formula & system & theory & remark & defect level (+2/+1) above E$_V$ of a-In$_3$GaZn$_2$O$_8$ [eV] & defect level (+1/0) above E$_V$ of a-In$_3$GaZn$_2$O$_8$ [eV] \\
\hline
oxygen interstitial close to the amorphous HfO$_2$/amorphous In$_3$GaZn$_2$O$_8$ interface & 2.8 Å from interface 1 in a-HfO$_2$, coordinated by 3 Hf and 1 O in the +2 charge state and by 3 Hf in the -2 charge state & TASK & one site in one model; one charge is only metastable; the defect moves or rebonds away from this site; a charge may be bound only by the small cell; the same calculation in HSE06 missed its lab check & -1.41 & -1.26 \\